Calculated properties

PtPd5Ag4 (P4/mmm) / hybrid DFT (HSE06) (remark: doubtful) / mean density of states in a window of roughly ±0.2 eV centred on E_F: 0.530 states/eV per atom
Pd3AuSn(001) surface (C2/c), d_slab = 9.2 Å / vdW-DF-cx / mean density of states in a window of roughly ±0.2 eV centred on E_F: 0.476 states/eV per atom
SrSn2Ge2 (P-3m1), (10-11) surface, 10.6 Å film / MS0 (remark: doubtful) / mean density of states in a window of roughly ±0.2 eV centred on E_F: 0.378 states/eV per atom
NbCuTe2 (P21/m), (001) surface, 13.8 Å film / DFT (PBEsol) / mean density of states in a window of roughly ±0.2 eV centred on E_F: 0.281 states/eV per atom
V4Rh5(110) surface (I4/mmm), d_slab = 11.3 Å / DFT (r2SCAN) / mean density of states in a window of roughly ±0.2 eV centred on E_F: 0.931 states/eV per atom / near-E_F spin polarization: 51.43 % / largest local magnetic moment (spin contribution): 1.846 μ_B
SrLaSi4 (I-4m2), (100) surface, 4.4 Å film / HISS+SOC / mean density of states in a window of roughly ±0.2 eV centred on E_F: 0.500 states/eV per atom
Pt4Sn(001) surface (Imma), d_slab = 14.7 Å / DFT (r2SCAN) / mean density of states in a window of roughly ±0.2 eV centred on E_F: 0.799 states/eV per atom
Ca4Zn3In (I4/mmm) / DFT (r2SCAN) / mean density of states in a window of roughly ±0.2 eV centred on E_F: 0.550 states/eV per atom
La6GaSb2(10-10) surface (P-62m), d_slab = 22.1 Å / DFT (PBEsol) / mean density of states in a window of roughly ±0.2 eV centred on E_F: 1.301 states/eV per atom
Ti2Cu3Al(100) surface (Cmmm), d_slab = 4.1 Å / DFT (PBEsol) / mean density of states in a window of roughly ±0.2 eV centred on E_F: 1.081 states/eV per atom / near-E_F spin polarization: 11.46 % / largest local magnetic moment (spin contribution): 0.682 μ_B
AgAl(0001) surface (P6_3/m), d_slab = 9.4 Å / hybrid DFT (HSE06) / mean density of states in a window of roughly ±0.2 eV centred on E_F: 0.251 states/eV per atom
Nb2Te3(100) surface (C2/m), d_slab = 12.4 Å / DFT (r2SCAN) (remark: doubtful: this method may have relaxed the cell to another structure than the given one) / mean density of states in a window of roughly ±0.2 eV centred on E_F: 0.420 states/eV per atom